According to HSE06 hybrid DFT, Si dangling-bond defect of the N_2O≡Si type near the interface of Si4O5N2 on Si(001) (depth in a-Si4O5N2 = 4.1 Å, relative to interface 1) (remark: one site in one model) has a total spin magnetic moment (q = -1) of 0.00 μ_B, a nearest-neighbor distance of the Si atom, to O, charge state -1 of 1.725 angstrom and an IAO charge on the silicon atom (q = -1) of 0.69 e.
According to HSE06 hybrid DFT, P substituting for the Si atom at a dangling-bond site (three C back bonds) near the interface between SiO2 and the polar faces of 4H-SiC (0.8 Å from the SiO2/4H-SiC(0001) Si-face interface (interface 1), on the 4H-SiC side) (remark: one site in one model) has a total spin magnetic moment (q = +2) of 0.00 μ_B, a nearest-neighbor distance of the P atom, to C, charge state +2 of 1.735 angstrom and an IAO charge on the phosphorus atom (q = +2) of 1.28 e.
According to HSE06 hybrid DFT, an adatom of H on the S face on free-standing monolayer WSSe (Janus 2H) (remark: the same atoms are lower as another defect; such sites, shapes and spins missed their lab check) has a total magnetic moment (spin only) in charge state +1 of 0.0 μ_B, a d_min(H–S) in charge state +1 of 1.35 angstrom, a h_H above the outer atomic plane (q = +1) of 1.25 angstrom, a q_Bader(H), charge state +1 of 0.10 e, a total magnetic moment (spin only) in charge state 0 of 1 μ_B and a d_min(H–S) in charge state 0 of 1.40 angstrom.
According to HSE06 hybrid DFT, a Zn vacancy with added 2 H near the interface of amorphous HfO2 on amorphous InGaZn4O7 (2.2 Å into the amorphous InGaZn4O7 from interface 1) (remark: one site in one model) has a total spin magnetic moment (q = 0) of 0.00 μ_B.
According to HSE06 hybrid DFT, interstitial H near the interface of Al2O3 on GaN(0001) (3.5 Å into the GaN from interface 2, the N face, (000-1), of GaN against Al2O3, bonded to 1 N at charge +1, bonded to 3 Ga at charge -1) (remark: one site in one model; its depth differs with its charge) has a total spin magnetic moment (q = -1) of 0.00 μ_B, a nearest-neighbor distance of the H atom, to Ga, charge state -1 of 1.764 angstrom and an IAO charge on the hydrogen atom (q = -1) of -0.23 e.
According to HSE06 hybrid DFT, substitutional Mn–S vacancy complex, with Mn at the W site, in freestanding monolayer 2H-WS2 (remark: may be a broken-symmetry spin state; such sites, shapes and spins missed their lab check) has a total magnetic moment (spin only) in charge state +1 of 2 μ_B, a total magnetic moment (spin only) in charge state 0 of 1 μ_B and a total magnetic moment (spin only) in charge state -1 of 2 μ_B.
At the r2SCAN meta-GGA level, an extra Mo atom in hydrogenated amorphous silicon, with 10% H (charge +1, mean over cells' lowest sites) (remark: a learned potential made the glass; charge or spin leaves the guest in some cells) shows a total spin magnetic moment of 1 μ_B.
According to HSE06 hybrid DFT, an N vacancy near the interface of pseudomorphic Al0.25Ga0.75N on GaN(0001) (d = 6.0 Å into Al0.25Ga0.75N from interface 1, (0001) Ga-face of GaN abutting Al0.25Ga0.75N, NN: 1 Al + 3 Ga) (remark: one site in one model) has a total spin magnetic moment (q = 0) of 1 μ_B, a shortest Ga-Ga distance across the vacancy in charge state 0 of 2.89 angstrom and a maximum Hirshfeld spin moment on a single atom (Ga), charge state 0 of 0.20 μ_B.
According to HSE06+D3(BJ), a singly coordinated O bonded to one Al near the a-Al2O3/monolayer MoS2 interface (depth in a-Al2O3 = 0.3 Å, relative to interface 2) (remark: one site in one model) has a total spin magnetic moment (q = +1) of 0.00 μ_B, a nearest-neighbor distance of the O atom, to S, charge state +1 of 1.533 angstrom and an IAO charge on the oxygen atom (q = +1) of -0.80 e.
At the rev-vdW-DF2 on r2SCAN+rVV10 geometries level, a single H2S molecule on a suspended graphene membrane with a nanopore left by one missing six-membered ring and 6 nitrogen atoms replacing the rim carbons (at the saddle point for passage through the sheet) (remark: the molecule can also react with the sheet) shows a net magnetic moment of 0.87 μ_B.
At the HSE06 hybrid DFT level, a Ga vacancy decorated with 3 H near the a-Al2O3/a-InGa3Zn2O8 heterointerface (depth in a-InGa3Zn2O8 = 2.2 Å, relative to interface 1) (remark: one site in one model) shows a total spin magnetic moment (q = +2) of 0.00 μ_B.
According to HSE06 hybrid DFT, vacant O site near the boundary between non-crystalline Al2O3 and non-crystalline InGaZn4O7 (6.4 Å from interface 1 in a-InGaZn4O7, coordinated by 1 Ga, 1 In and 2 Zn) (remark: one site in one model) has a total spin magnetic moment (q = +1) of 1 μ_B, a shortest Zn-Zn distance across the vacancy in charge state +1 of 3.10 angstrom and a maximum Hirshfeld spin moment on a single atom (In), charge state +1 of 0.35 μ_B.
At the HSE06 hybrid DFT level, a Si vacancy near the interface of HfO2/SiO2 on Si0.75Ge0.25(001) strained to Si (7.3 Å into the Si0.75Ge0.25 from interface 1, the upper (001) face of Si0.75Ge0.25 against SiO2, at a site bonded to 2 Ge + 2 Si) (remark: one site in one model; a charge may be bound only by the small cell) shows a total spin magnetic moment (q = -4) of 0.00 μ_B and a shortest Si-Ge distance across the vacancy in charge state -4 of 2.78 angstrom.
At the HSE06 hybrid DFT level, interstitial H near the interface of SiO2 on the polar faces of GaN (0.1 Å into the amorphous SiO2 from interface 2, the N face, (000-1), of GaN against SiO2, bonded to 1 N at charge +1, bonded to 1 Si at charge -1) (remark: one site in one model) shows a total spin magnetic moment (q = +1) of 0.00 μ_B, a nearest-neighbor distance of the H atom, to N, charge state +1 of 1.014 angstrom and an IAO charge on the hydrogen atom (q = +1) of 0.30 e.
At the HSE06 hybrid DFT level, near-interfacial H_i defect in an a-Al2O3/a-InGaZnO4 stack (site in a-InGaZnO4 at 2.1 Å from interface no. 1, bound to 1 O in the +1 state and to 1 Zn in the -1 state) (remark: one site in one model) shows a total spin magnetic moment (q = +1) of 0.00 μ_B, a nearest-neighbor distance of the H atom, to O, charge state +1 of 0.968 angstrom and an IAO charge on the hydrogen atom (q = +1) of 0.38 e.
At the HSE06 hybrid DFT level, a vacancy of N beside a vacancy of N in free-standing monolayer h-BN (remark: such sites, shapes and spins missed their lab check) shows a total magnetic moment (spin only) in charge state +2 of 0.0 μ_B, a total magnetic moment (spin only) in charge state +1 of 1 μ_B, a total magnetic moment (spin only) in charge state 0 of 0.0 μ_B and a total magnetic moment (spin only) in charge state -1 of 1 μ_B.